[r2SCAN meta-GGA] BaLa4Ag5 [P4/mmm]: magnetic moment per atom = 0.00 Bohr magnetons per atom
[r2SCAN meta-GGA] Cr1 S4 Zr2 [C2/m, #12]: magnetic moment per atom = 0.00 Bohr magnetons per atom
[r2SCAN meta-GGA] O1 Ti6 [P-31c, #163]: magnetic moment per atom = 0.00 Bohr magnetons per atom
[r2SCAN meta-GGA] F6 In1 Li1 Tl2 [Fm-3m, #225]: magnetic moment per atom = 0.00 Bohr magnetons per atom
[r2SCAN meta-GGA] Fe1 Li2 O8 Ti3 [R3m, #160]: magnetic moment per atom = 0.00 Bohr magnetons per atom
[r2SCAN meta-GGA] In3 Pd1 Sr1 [Pnma, #62]: magnetic moment per atom = 0.00 Bohr magnetons per atom
[r2SCAN meta-GGA] beta1-Cu3Al [Fm-3m]: magnetic moment per atom = 0.00 Bohr magnetons per atom
[r2SCAN meta-GGA] Sb1 Sc2 Sn1 [R-3m, #166]: magnetic moment per atom = 0.00 Bohr magnetons per atom
[HSE06 hybrid DFT] La2 Mg1 Mn1 O6 [R-3, #148]: magnetic moment per atom = 0.00 Bohr magnetons per atom
[r2SCAN meta-GGA] Fe3 Ga4 Sc2 [Cmc21, #36]: magnetic moment per atom = 0.00 Bohr magnetons per atom
[r2SCAN+rVV10] caesium telluride (Cs2Te) [Fm-3m, #225]: magnetic moment per atom = 0.00 Bohr magnetons per atom
[r2SCAN meta-GGA] antiperovskite Ni3CdN: magnetic moment per atom = 0.00 Bohr magnetons per atom
[r2SCAN+rVV10] Ac3SnI3 [I4132]: magnetic moment per atom = 0.00 Bohr magnetons per atom
[r2SCAN meta-GGA] Be2 Co1 Fe1 [P4/mmm, #123]: magnetic moment per atom = 0.00 Bohr magnetons per atom
[r2SCAN meta-GGA] S1 Zr2 [Pnnm, #58]: magnetic moment per atom = 0.00 Bohr magnetons per atom
[r2SCAN+rVV10] Ge1 Sc2 Te1 [R-3m, #166]: magnetic moment per atom = 0.00 Bohr magnetons per atom
[r2SCAN+U+rVV10] O4 V1 W1 [Pbcn, #60]: magnetic moment per atom = 0.50 Bohr magnetons per atom
[r2SCAN+U+rVV10] cubic nickel monoxide: magnetic moment per atom = 0.00 Bohr magnetons per atom
[r2SCAN meta-GGA] Ta6Fe16Ge7 [Fm-3m]: magnetic moment per atom = 0.00 Bohr magnetons per atom
[r2SCAN meta-GGA] Nb1 Pb1 Ti2 [P4/mmm, #123]: magnetic moment per atom = 0.00 Bohr magnetons per atom
[r2SCAN meta-GGA] F8 Mg3 Na2 [C2/m, #12]: magnetic moment per atom = 0.00 Bohr magnetons per atom
[r2SCAN meta-GGA] Ni1 S8 Ti4 [C2/m, #12]: magnetic moment per atom = 0.00 Bohr magnetons per atom
[HSE06 hybrid DFT] Ba3Ta2O8 [R-3m]: magnetic moment per atom = 0.00 Bohr magnetons per atom
[r2SCAN+D4] C14H12O3N4 [P21, #4]: magnetic moment per atom = 0.00 Bohr magnetons per atom